Simulation summary

| Compound | Space group | System | Method | Remark | Result |
|---|---|---|---|---|---|
| ZnSeO3 | Pnma | - | HSE06 | - | static dielectric constant 17.0 |
| MoBeB | P6_3/mmc | - | PBEsol | - | average volume per atom 9.2 Å³/atom |
| ZrBeZn | P6_3mc | - | isotropic Eliashberg theory in PBEsol | - | superconducting Tc within the isotropic approximation to Eliashberg theory 0.0 K |
| Mn3As2 | Pn-3m | - | r²SCAN | - | E_f -0.33 eV atom⁻¹ |
| NaBaSeF | P4/nmm | - | HSE06 | - | theoretical bandgap energy 3.86 eV |
| LiMgCdSn | F-43m | - | PBEsol | - | average volume per atom 20.4 Å³/atom |
| NaAlS2 | R-3m | temperature: 300, bands: hse06, carriers: holes, doping: 19 | phonons at Γ and the response to a field (r²SCAN) | - | static dielectric constant εs (AMSET input) 11.1; effective polar optical phonon energy ħω_po 48 meV |
| ScPd6In | Fm-3m | - | r²SCAN | - | average volume per atom 15.8 Å³/atom |
| K2TeS2 | Imm2 | - | r²SCAN+rVV10 | - | static dielectric constant 12.2 |
| Y4CdTe3 | Pm-3m | - | r²SCAN+rVV10 | - | average volume per atom 28.9 Å³/atom |
| BaRh2Sb2 | I4/mmm | element: Sb | r²SCAN+rVV10, harmonic | - | r2SCAN frequency of the lowest optical mode at Γ (negative values denote imaginary frequencies) 85 1/cm; frequency of the top phonon branch at Γ at the r2SCAN level, ignoring LO-TO splitting 221 1/cm; r2SCAN frequency of the softest cell-doubling mode (imaginary shown as negative) 41 1/cm; r2SCAN most negative phonon frequency (0 if no imaginary modes) 0 1/cm; phonon cutoff frequency from r2SCAN 227 1/cm; r²SCAN mean phonon frequency 131 1/cm |
| RhN2 | Pnnm | - | r²SCAN | the magnetic order is undecided | largest atomic magnetic moment 0.17 Bohr magnetons; Js 0.11 T; absolute spin polarisation at the Fermi level 8 %; energy of the lowest non-ferromagnetic order relative to the ferromagnetic state 2 meV per magnetic atom |
| CuI3 | R-3m | - | r²SCAN+D4 | - | reflectance at 633 nm 19 %; solar-weighted absorptance of a planar surface 82 % |
| ilmenite-type MgGeO3 | R-3 | - | r²SCAN | - | magnetic moment 0.00 μ_B/atom |
| PaRhPb | F-43m | - | r²SCAN | - | volumetric mass density 12.35 g/cm3; decomposition energy ΔEd (compound minus competing phases) 69 meV atom⁻¹; crystal binding energy relative to isolated atoms 5.42 eV atom⁻¹ |
| RaHfSeS2 | I4/mcm | - | HSE06 | - | theoretical bandgap energy 1.86 eV |